HSE06 on r²SCAN+rVV10 geometries predicts that O-deficient, Mg-doped monoclinic Hf₀.₅Zr₀.₅O₂ (P21/c), 3.12% of cation sites holding Mg and 1.56% of O sites empty for charge neutrality (polar-phase (111) in-plane lattice, ε∥ = +3%, this phase in its lowest-energy epitaxial orientation, single quasirandom Zr₁₆Hf₁₅MgO₆₃ supercell) (remark: not checked against measurements) has a highest filled level relative to the polar Pca21 film's (aligned at the anions) of -0.14 eV and a lowest empty level relative to the polar Pca21 film's (aligned at the anions) of -0.08 eV. HSE06 on r²SCAN+rVV10 geometries predicts that Hf₀.₅Zr₀.₅O₂ (T phase, P42/nmc symmetry) (polar-phase (001) in-plane lattice, ε∥ = 0%, this phase in its lowest-energy epitaxial orientation, single quasirandom Hf₁₆Zr₁₆O₆₄ supercell) (remark: not checked against measurements) has a highest filled level relative to the polar Pca21 film's (aligned at the anions) of -0.17 eV and a lowest empty level relative to the polar Pca21 film's (aligned at the anions) of 0.10 eV.